Computed values

Q: What does r2SCAN give for LaTa2O5N [Pc, #7]?
A: The first-neighbor distance r(Ta–N) is 1.87 Å, the first-neighbor distance r(Ta–O) is 1.90 Å and the first-neighbor distance r(La–O) is 2.41 Å.

Task: estimate the r2SCAN result for BaPd3As [P4/nmm, #129].
Answer: first-neighbor distance r(Pd–As) 2.46 Å and first-neighbor distance r(Ba–Pd) 3.23 Å